- Fe₅Ni intermetallic (P4/mmm, tetragonal): HSE06 (remark: not the ground state; without LO-TO splitting) highest zone-center phonon 272 cm⁻¹
- Ga₃PSb₂ (P3m1, trigonal): r²SCAN (remark: without LO-TO splitting) highest zone-center phonon 345 cm⁻¹
- LiSrZnF6 (P312): MACE-MPA-0 (machine-learned potential) (remark: without LO-TO splitting) highest zone-center phonon 403 cm⁻¹
- MoSi2-type Au2Al (I4/mmm), +1% biaxial strain in the (001) plane: MACE-MPA-0 (machine-learned potential) (remark: without LO-TO splitting) highest zone-center phonon 173 cm⁻¹
- Cd₃BeSeTe₃ (Pmm2, orthorhombic), keeping the Hg₃BeSeTe₃ lattice: PET-OMAD-S (machine-learned potential) (remark: without LO-TO splitting) highest zone-center phonon 439 cm⁻¹
- KLaS2 (R-3m), -1.5% uniaxial strain along [1-100]: HSE06 (remark: without LO-TO splitting) highest zone-center phonon 247 cm⁻¹
- CuFeSe₂ (copper iron selenide) (P4̄m2, tetragonal): r²SCAN+rVV10 (remark: not the ground state; without LO-TO splitting) highest zone-center phonon 268 cm⁻¹
- Cs₂GeF₂Cl₄ (I4/mmm, tetragonal), at a pressure of 4 GPa: r²SCAN (remark: without LO-TO splitting) highest zone-center phonon 568 cm⁻¹